First-principles data

Calculations on a slab model of the monoclinic HfO<sub>2</sub> (-111) surface (P21/c, free-standing, 6 cation layers) (bare, doped with 2 Al for Hf and 1 O vacancy per 44 Å² cell, dopants in the outermost cation layer) with one-shot HSE06 on r2SCAN+rVV10 orbitals and geometries (remark: not checked against measurements) yield a ΔE<sub>sol</sub> vs. corundum and monoclinic HfO<sub>2</sub> of 0.815 eV per Al.